First-principles data

Task: estimate the r²SCAN+rVV10 result for antipolar Pbca Hf0.5Zr0.5O2 co-doped with 3.12% Al and 3.12% Gd on the cation sublattice and charge-compensated by 1.56% vacancies on the O sublattice (stress-free, Hf15Zr15AlGdO63 SQS supercell, one configuration).
Answer: cell volume normalised by the number of cation sites 33.34 Å3

Task: estimate the DFT (PBEsol) result for the solute Sn on the (111) surface of Co (cobalt) (Fm-3m) (vicinal (332) face without reconstruction, 11.3 Å terraces separated by close-packed B ledges (triangular microfacets), one Sn solute per 7.3 Å of ledge, replacing an outermost-layer Co atom at the centre of the terrace).
Answer: μ(Sn) 0.1 μ_B